Relaxed structures from a DFT study of interstitial F at the As core of the 30° Shockley partial in GaAs (F-43m)

They can include metastable forms and reference structures, such as a clean host or a free molecule. Learned potentials proposed many of the starting structures, and made any amorphous part.

The defect in the dipole's cell (As288FGa288, charge -1), relaxed in r2SCAN:
577
Lattice="21.4436 -19.6645 0.9696 20.3312 19.6645 -0.8532 0 0 16.0337" pbc="T T T"
As 12.489 9.399 -0.351
Ga 28.722 10.227 -0.289
As 17.188 6.13 -0.174
As 24.151 6.123 -0.151
Ga 26.456 6.938 -0.206
As 19.485 9.393 -0.161
As 26.426 9.389 -0.211
Ga 14.822 10.21 -0.229
Ga 21.801 10.206 -0.157
As 14.853 12.673 -0.204
Ga 24.113 13.478 -0.152
As 21.914 2.852 -0.068
Ga 17.247 3.679 -0.105
Ga 24.218 3.671 -0.096
Ga 19.509 6.939 -0.147
As 21.803 12.661 -0.123
Ga 17.184 13.486 -0.132
As 24.136 15.93 -0.08
Ga 22.026 0.399 0.048
As 17.251 15.943 -0.047
Ga 19.582 16.778 -0.022
As 12.977 -0.484 0.124
Ga 15.209 0.41 0.056
Ga 26.862 -2.858 0.239
Ga 12.992 -2.932 0.276
As 29.296 -6.94 0.405
As 31.643 -3.586 0.396
Ga 10.729 -6.3 0.466
Ga 31.623 -6.069 0.499
As 10.755 -3.894 0.47
As 8.392 -7.005 0.592
Ga 6.097 -2.894 0.713
Ga 33.999 -2.808 0.861
As 6.143 -0.432 0.868
Ga 3.91 0.44 0.954
As 41.223 -0.423 1.095
Ga 38.934 0.411 1.157
As 4.196 2.889 1.185
Ga 6.536 3.733 1.22
As 34.162 -0.365 1.278
As 6.645 6.177 1.354
Ga 34.488 3.748 1.503
As 34.526 6.19 1.533
Ga 9.024 6.897 1.641
Ga 11.322 10.248 1.629
As 9.571 -0.599 1.723
As 11.42 2.768 1.714
As 32.189 2.996 1.674
As 13.672 6.129 1.746
Ga 29.908 6.999 1.67
As 29.891 9.438 1.692
Ga 13.719 3.672 1.837
Ga 27.679 3.68 1.85
As 27.622 6.136 1.79
Ga 15.999 6.939 1.814
As 15.995 9.398 1.789
As 22.961 9.39 1.842
Ga 18.32 10.211 1.84
Ga 25.27 10.205 1.803
As 25.264 12.656 1.832
As 18.435 2.858 1.917
As 25.382 2.856 1.912
Ga 20.744 3.672 1.924
As 20.679 6.124 1.864
Ga 22.991 6.937 1.854
As 18.338 12.668 1.875
Ga 20.658 13.488 1.892
As 30.042 -0.408 1.955
Ga 25.52 0.403 2.01
As 20.71 15.944 1.974
Ga 23.027 16.779 1.954
As 16.28 -0.413 2.116
As 23.22 -0.419 2.05
Ga 11.771 0.36 2.058
Ga 18.575 0.409 2.072
As 18.727 -16.789 2.205
Ga 21.039 -15.957 2.171
As 21.106 -13.502 2.247
As 21.044 -3.685 2.192
Ga 16.407 -2.865 2.216
Ga 23.356 -2.87 2.193
Ga 16.499 -12.669 2.309
Ga 23.427 -12.685 2.256
As 16.503 -10.22 2.332
As 23.451 -10.227 2.287
Ga 18.812 -9.405 2.288
Ga 25.778 -9.413 2.333
As 18.79 -6.953 2.272
As 25.768 -6.955 2.307
Ga 14.157 -6.155 2.349
Ga 21.102 -6.138 2.257
As 14.117 -3.705 2.305
As 28.052 -3.678 2.286
Ga 30.373 -2.821 2.322
Ga 28.095 -6.136 2.38
Ga 9.551 -2.978 2.393
Ga 32.17 0.655 2.375
As 30.451 -10.276 2.492
Ga 11.876 -9.436 2.464
As 11.862 -6.995 2.492
As 32.792 -6.936 2.538
Ga 7.236 -6.192 2.612
As 7.251 -3.751 2.663
Ga 35.132 -6.151 2.759
As 35.19 -3.692 2.843
Ga 7.507 0.454 2.761
Ga 37.545 -2.89 2.936
As 2.834 -0.42 2.967
Ga 0.551 0.42 3.031
As 37.789 -0.436 3.144
Ga 35.507 0.367 3.242
As 7.675 2.866 3.202
As 35.615 2.857 3.458
As 10.157 5.873 3.604
Ga 33.379 6.991 3.558
Ga 31.083 3.848 3.688
As 31.05 6.263 3.678
Ga 12.398 6.9 3.704
As 12.486 9.389 3.654
Ga 28.737 10.23 3.716
Ga 10.104 2.945 3.756
As 28.841 2.862 3.842
As 17.189 6.128 3.831
Ga 26.464 6.951 3.799
As 19.49 9.395 3.845
As 26.433 9.402 3.796
Ga 14.813 10.212 3.779
As 14.843 12.679 3.807
As 14.935 2.854 3.869
As 21.918 2.855 3.937
Ga 17.254 3.673 3.902
Ga 24.219 3.672 3.91
As 24.159 6.126 3.855
Ga 19.509 6.939 3.861
Ga 21.806 10.212 3.85
As 21.818 12.669 3.883
Ga 17.175 13.487 3.881
Ga 24.131 13.492 3.854
As 24.184 15.949 3.926
Ga 22.061 0.404 4.045
Ga 28.913 0.381 3.98
As 17.233 15.944 3.973
Ga 19.562 16.775 3.992
As 19.768 -0.416 4.067
As 26.628 -0.421 4.059
Ga 15.057 0.404 4.094
As 22.179 -16.782 4.169
Ga 17.577 -15.964 4.228
Ga 24.509 -15.952 4.179
As 17.578 -3.689 4.217
As 24.531 -3.691 4.221
Ga 19.878 -2.868 4.186
As 12.746 -0.432 4.191
F 9.791 1.056 4.211
As 17.64 -13.505 4.296
As 24.583 -13.497 4.263
Ga 19.951 -12.684 4.261
Ga 26.919 -12.687 4.325
As 19.966 -10.227 4.289
As 26.953 -10.222 4.35
Ga 15.35 -9.411 4.348
Ga 22.284 -9.411 4.288
As 15.329 -6.964 4.337
As 22.267 -6.956 4.27
Ga 17.631 -6.14 4.278
Ga 24.588 -6.144 4.295
Ga 12.945 -2.872 4.299
Ga 26.849 -2.866 4.255
As 13.05 -10.239 4.434
As 29.299 -6.934 4.41
As 31.66 -3.583 4.401
Ga 29.293 -9.41 4.462
Ga 10.671 -6.125 4.481
Ga 31.629 -6.067 4.502
As 10.636 -3.647 4.486
As 8.386 -6.988 4.6
Ga 6.173 -2.892 4.718
As 6.418 -0.434 4.81
Ga 34.04 -2.845 4.854
Ga 4.098 0.415 4.932
Ga 32.256 0.651 4.859
As 41.153 -0.424 5.125
Ga 38.866 0.415 5.2
As 4.233 2.874 5.204
Ga 6.574 3.695 5.248
As 34.379 -0.431 5.273
As 6.655 6.153 5.358
Ga 34.51 3.754 5.482
As 34.535 6.194 5.541
Ga 9.029 6.907 5.487
As 32.227 2.976 5.637
Ga 11.323 10.253 5.622
As 13.683 6.142 5.729
Ga 29.902 7.008 5.708
As 29.89 9.445 5.711
As 11.495 2.821 5.834
Ga 27.67 3.685 5.828
As 27.617 6.141 5.798
Ga 16.008 6.949 5.817
As 16.001 9.405 5.792
As 22.961 9.39 5.85
Ga 18.325 10.213 5.846
Ga 25.27 10.202 5.812
As 25.26 12.652 5.846
As 30.244 -0.35 5.948
As 18.442 2.859 5.925
As 25.375 2.856 5.921
Ga 13.789 3.694 5.857
Ga 20.75 3.672 5.931
As 20.682 6.125 5.871
Ga 22.993 6.937 5.859
As 18.344 12.669 5.878
Ga 20.664 13.49 5.895
Ga 23.035 16.785 5.947
Ga 18.596 0.41 6.047
Ga 25.483 0.403 6.049
As 20.719 15.945 5.972
As 16.309 -0.42 6.067
As 23.193 -0.422 6.078
As 18.713 -16.787 6.218
Ga 21.03 -15.956 6.184
As 21.04 -3.686 6.206
Ga 16.41 -2.871 6.211
Ga 23.351 -2.872 6.206
Ga 11.623 0.417 6.247
As 21.102 -13.5 6.258
Ga 16.505 -12.666 6.315
Ga 23.424 -12.678 6.267
As 16.505 -10.217 6.344
As 23.452 -10.221 6.295
Ga 18.813 -9.404 6.3
Ga 25.781 -9.407 6.34
As 18.788 -6.952 6.286
As 25.777 -6.947 6.315
Ga 14.162 -6.159 6.343
Ga 21.1 -6.139 6.269
As 14.121 -3.71 6.283
As 28.076 -3.659 6.291
Ga 30.402 -2.784 6.32
Ga 11.876 -9.438 6.437
As 11.864 -6.998 6.429
Ga 28.107 -6.122 6.386
As 30.452 -10.27 6.489
As 32.789 -6.933 6.548
Ga 7.232 -6.204 6.63
Ga 9.53 -2.986 6.615
As 7.233 -3.766 6.709
Ga 35.128 -6.148 6.777
As 35.175 -3.688 6.879
As 2.871 -0.414 6.908
Ga 7.367 0.442 6.924
Ga 37.525 -2.878 6.957
Ga 0.582 0.421 6.989
As 9.531 -0.596 7.247
As 37.705 -0.418 7.2
Ga 35.411 0.444 7.333
As 7.772 2.862 7.262
As 35.598 2.902 7.479
As 10.151 6.1 7.601
Ga 33.371 6.996 7.564
Ga 10.161 3.627 7.671
Ga 31.084 3.73 7.674
As 31.069 6.182 7.675
Ga 12.49 6.93 7.711
As 12.493 9.407 7.658
Ga 28.723 10.228 7.728
As 28.812 2.886 7.839
As 17.198 6.136 7.837
Ga 26.457 6.939 7.811
As 26.427 9.39 7.806
Ga 14.826 10.215 7.785
As 14.855 12.677 7.812
Ga 29 0.441 7.913
As 14.977 2.854 7.885
As 21.915 2.853 7.95
Ga 17.278 3.685 7.918
Ga 24.218 3.671 7.921
As 24.151 6.124 7.866
Ga 19.515 6.944 7.869
As 19.49 9.398 7.854
Ga 21.806 10.21 7.859
As 21.808 12.665 7.893
Ga 17.186 13.488 7.884
Ga 24.118 13.483 7.863
As 24.142 15.936 7.937
As 26.7 -0.409 8.035
As 17.251 15.944 7.969
Ga 19.582 16.779 7.995
As 12.969 -0.465 8.143
As 19.727 -0.415 8.086
Ga 15.211 0.407 8.077
Ga 22.027 0.4 8.065
As 22.185 -16.783 8.171
Ga 17.578 -15.959 8.244
Ga 24.514 -15.955 8.18
As 17.563 -3.685 8.229
As 24.542 -3.683 8.227
Ga 19.866 -2.866 8.196
As 17.639 -13.502 8.307
As 24.59 -13.498 8.265
Ga 19.95 -12.682 8.272
Ga 26.929 -12.693 8.323
As 19.97 -10.226 8.298
Ga 22.287 -9.409 8.297
As 15.314 -6.96 8.348
As 22.273 -6.953 8.278
Ga 17.62 -6.138 8.288
Ga 24.594 -6.139 8.302
Ga 12.995 -2.914 8.306
Ga 26.862 -2.858 8.255
As 13.028 -10.219 8.441
As 26.952 -10.228 8.357
Ga 15.338 -9.411 8.357
As 29.295 -6.939 8.419
As 31.643 -3.585 8.413
Ga 29.289 -9.418 8.463
Ga 10.732 -6.298 8.481
Ga 31.623 -6.068 8.513
As 10.761 -3.891 8.482
As 8.394 -7.004 8.609
Ga 6.106 -2.89 8.729
Ga 33.999 -2.807 8.877
As 6.149 -0.417 8.86
Ga 3.909 0.444 8.975
As 41.222 -0.423 9.112
Ga 38.934 0.412 9.175
As 4.226 2.887 9.212
As 34.161 -0.364 9.294
Ga 6.595 3.687 9.262
As 6.64 6.147 9.379
Ga 34.486 3.748 9.519
As 34.525 6.19 9.549
Ga 8.988 6.932 9.574
Ga 11.329 10.252 9.636
As 11.432 2.808 9.73
As 32.188 2.996 9.69
As 13.69 6.131 9.746
Ga 29.908 6.997 9.687
As 29.892 9.436 9.708
As 9.585 -0.62 9.77
Ga 13.747 3.675 9.833
As 27.621 6.136 9.806
Ga 16.017 6.945 9.827
As 16 9.402 9.804
Ga 25.271 10.205 9.819
As 25.264 12.656 9.849
As 18.444 2.857 9.943
As 25.382 2.856 9.929
Ga 20.752 3.672 9.946
Ga 27.679 3.679 9.867
As 20.681 6.125 9.882
Ga 22.992 6.938 9.871
As 22.962 9.391 9.859
Ga 18.324 10.214 9.856
As 18.34 12.67 9.891
Ga 20.66 13.489 9.908
As 30.042 -0.408 9.972
Ga 25.521 0.403 10.028
As 20.711 15.944 9.991
Ga 23.028 16.778 9.97
As 16.282 -0.416 10.136
As 23.221 -0.419 10.067
Ga 11.775 0.387 10.081
Ga 18.578 0.408 10.091
As 18.726 -16.789 10.224
Ga 21.038 -15.957 10.19
As 21.045 -3.685 10.208
Ga 16.411 -2.868 10.235
Ga 23.356 -2.869 10.21
As 21.107 -13.502 10.265
Ga 16.498 -12.67 10.325
Ga 23.429 -12.684 10.273
As 16.503 -10.221 10.347
As 23.451 -10.227 10.304
Ga 18.812 -9.405 10.304
Ga 25.777 -9.414 10.348
As 18.791 -6.953 10.289
As 25.768 -6.956 10.324
Ga 21.102 -6.138 10.273
As 14.121 -3.709 10.322
As 28.053 -3.68 10.303
Ga 30.373 -2.822 10.339
Ga 14.159 -6.16 10.366
Ga 28.095 -6.137 10.396
Ga 9.56 -3.006 10.414
Ga 32.169 0.655 10.392
As 30.449 -10.256 10.505
Ga 11.877 -9.439 10.479
As 11.863 -6.998 10.505
As 32.793 -6.934 10.555
Ga 7.236 -6.195 10.628
As 7.253 -3.752 10.68
Ga 35.134 -6.15 10.775
Ga 7.496 0.416 10.755
As 35.19 -3.692 10.86
Ga 37.545 -2.89 10.952
As 2.833 -0.422 10.983
Ga 0.55 0.421 11.047
As 37.788 -0.436 11.161
Ga 35.506 0.367 11.259
As 7.8 2.83 11.266
As 35.612 2.857 11.474
As 10.162 6.07 11.62
Ga 33.378 6.99 11.575
Ga 10.177 3.583 11.654
Ga 31.083 3.848 11.705
As 31.049 6.262 11.694
Ga 12.491 6.927 11.725
As 12.493 9.404 11.671
Ga 28.737 10.226 11.733
As 17.189 6.125 11.849
Ga 26.464 6.949 11.816
As 26.432 9.4 11.813
Ga 14.824 10.218 11.796
As 14.845 12.682 11.824
As 14.927 2.852 11.882
As 28.841 2.862 11.858
Ga 17.252 3.67 11.923
Ga 24.221 3.672 11.929
As 24.159 6.126 11.873
Ga 19.509 6.938 11.879
As 19.488 9.394 11.862
Ga 21.806 10.211 11.868
As 21.816 12.668 11.9
Ga 17.177 13.488 11.898
Ga 24.13 13.489 11.871
As 24.182 15.948 11.942
Ga 28.914 0.381 11.997
As 21.92 2.854 11.959
As 17.233 15.944 11.989
Ga 19.561 16.775 12.008
As 19.771 -0.418 12.085
As 26.628 -0.422 12.075
Ga 15.057 0.407 12.108
Ga 22.063 0.403 12.063
As 22.185 -16.781 12.185
Ga 17.573 -15.963 12.244
Ga 24.518 -15.953 12.194
As 17.581 -3.691 12.235
As 24.531 -3.69 12.237
Ga 19.881 -2.869 12.204
As 12.735 -0.438 12.21
As 17.639 -13.505 12.312
As 24.586 -13.497 12.281
Ga 19.949 -12.683 12.277
Ga 26.922 -12.688 12.345
As 19.965 -10.226 12.306
Ga 22.283 -9.41 12.304
As 22.266 -6.955 12.287
Ga 17.633 -6.142 12.295
Ga 24.587 -6.142 12.311
Ga 12.943 -2.885 12.313
Ga 26.85 -2.867 12.272
As 26.952 -10.223 12.367
Ga 15.351 -9.416 12.364
As 15.332 -6.97 12.352
As 29.299 -6.934 12.429
As 31.659 -3.584 12.418
As 13.05 -10.24 12.451
Ga 29.288 -9.409 12.483
Ga 10.674 -6.142 12.497
Ga 31.63 -6.069 12.521
As 10.639 -3.667 12.506
As 8.385 -6.992 12.616
Ga 6.171 -2.897 12.734
As 6.412 -0.434 12.827
Ga 34.04 -2.846 12.871
Ga 4.088 0.418 12.947
Ga 32.255 0.65 12.876
As 41.151 -0.424 13.14
Ga 38.864 0.415 13.216
As 4.248 2.875 13.214
As 34.379 -0.431 13.29
Ga 6.602 3.675 13.269
As 6.648 6.139 13.381
Ga 34.509 3.754 13.5
As 34.534 6.194 13.558
Ga 8.992 6.921 13.594
As 32.227 2.976 13.654
Ga 29.902 7.007 13.725
As 29.889 9.443 13.729
Ga 11.328 10.25 13.651
As 11.382 2.783 13.763
Ga 27.671 3.684 13.845
As 13.673 6.11 13.762
As 27.617 6.14 13.815
Ga 16.004 6.932 13.838
As 15.994 9.393 13.811
Ga 25.268 10.198 13.829
As 18.434 2.857 13.946
As 25.377 2.856 13.939
Ga 13.719 3.646 13.854
As 20.679 6.123 13.89
Ga 22.991 6.935 13.876
As 22.959 9.387 13.867
Ga 18.32 10.206 13.864
As 25.256 12.647 13.864
As 18.341 12.663 13.896
Ga 20.661 13.486 13.912
As 30.244 -0.351 13.965
Ga 20.745 3.671 13.951
As 20.716 15.943 13.988
Ga 23.033 16.782 13.964
As 16.306 -0.421 14.081
As 23.195 -0.422 14.095
Ga 18.594 0.407 14.061
Ga 25.484 0.402 14.066
As 18.711 -16.786 14.233
Ga 21.026 -15.954 14.196
As 21.041 -3.687 14.224
Ga 16.412 -2.873 14.227
Ga 23.352 -2.872 14.223
As 21.101 -13.499 14.273
Ga 16.504 -12.667 14.332
Ga 23.423 -12.675 14.284
As 23.451 -10.218 14.311
Ga 18.813 -9.404 14.317
As 18.789 -6.952 14.304
As 25.776 -6.943 14.33
Ga 21.1 -6.139 14.286
As 14.124 -3.721 14.292
As 28.076 -3.659 14.308
Ga 30.402 -2.784 14.338
Ga 11.626 0.374 14.286
As 16.505 -10.218 14.362
Ga 25.778 -9.401 14.356
As 11.865 -7.003 14.45
Ga 14.165 -6.169 14.356
Ga 28.107 -6.122 14.405
As 30.451 -10.264 14.514
Ga 11.877 -9.442 14.455
As 32.789 -6.936 14.567
Ga 7.227 -6.211 14.646
Ga 9.525 -3.012 14.628
As 7.224 -3.774 14.726
Ga 35.128 -6.149 14.796
As 35.174 -3.689 14.896
As 2.866 -0.416 14.923
Ga 37.525 -2.878 14.974
Ga 0.579 0.421 15.003
Ga 7.343 0.428 14.965
As 9.514 -0.625 15.247
As 37.705 -0.418 15.217
Ga 35.411 0.444 15.35
As 7.751 2.851 15.3
As 35.598 2.902 15.495
As 10.145 6.078 15.65
Ga 33.371 6.996 15.582
Ga 10.144 3.595 15.69
Ga 31.085 3.73 15.691
As 31.069 6.183 15.693
Ga 12.481 6.919 15.741
Ga 29 0.441 15.93
As 14.932 2.851 15.899
As 28.814 2.886 15.857
As 19.726 -0.416 16.102
As 26.701 -0.409 16.052
As 22.181 -16.782 16.179
Ga 24.507 -15.952 16.187
As 17.562 -3.685 16.246
As 24.542 -3.683 16.244
Ga 19.866 -2.866 16.213
Ga 17.578 -15.959 16.261
As 17.638 -13.501 16.324
As 24.588 -13.496 16.279
Ga 19.95 -12.682 16.288
Ga 26.924 -12.68 16.345
As 19.97 -10.226 16.315
Ga 22.287 -9.408 16.315
As 22.273 -6.953 16.295
Ga 17.619 -6.138 16.305
Ga 24.594 -6.138 16.319
As 26.95 -10.219 16.369
Ga 15.338 -9.411 16.375
As 15.313 -6.961 16.366
As 13.028 -10.219 16.461
Ga 29.291 -9.418 16.497
